{"formula": "AgNO2", "sg": "Imm2, orthorhombic", "xc": "the study of doping limits (r2SCAN+rVV10, against HSE06's band edges)", "n-type doping limit below the CBM [eV]": 1.21}